Calculated properties

Q: What does PBE0-D3(BJ)//ωB97X-D3(BJ) give for gaseous CoCp(PMe3) (name: (cyclopentadienyl)(trimethylphosphine)cobalt) (remark: not checked against measurements; more diffuse functions might bind the anion more; the ion is at best metastable)?
A: The VDE of the anion is 0.09 eV.

Task: estimate the PBE0-D3(BJ)//ωB97X-D3(BJ) result for gaseous Zr(SiMe3)(OMe)3 (name: trimethoxo(trimethylsilyl)zirconium) (remark: not checked against measurements; the ion is at best metastable).
Answer: VDE of the anion 0.84 eV

Task: estimate the PBE0-D3(BJ)//ωB97X-D3(BJ) result for gaseous Mg(OH)(dmap) (name: (1-dimethylamino-2-propoxo)(hydroxo)magnesium) (remark: not checked against measurements; the ion is at best metastable).
Answer: VDE of the anion 0.63 eV